Computed values

rev-vdW-DF2//r2SCAN+rVV10 run on α-cristobalite SiO2(101) with 4.9 single silanols per nm², reaction O-H* + CoCl2(tmeda) → O-CoCl(tmeda)* + HCl (first ligand exchange; tmeda = tetramethylethylenediamine), 1.63 nm² cell (remark: not checked against measurements) finished: energy of adsorption before reaction, with negative values for bound states = -1.04 eV, energy change on going from the separated reactants to the separated products = -0.06 eV, reaction energy ΔE, separated reactants → separated products, at the most favorable site found = -0.15 eV, energy of reaction from isolated reactants to adsorbed products, before any product desorbs = -0.08 eV, E_des (product) = 0.03 eV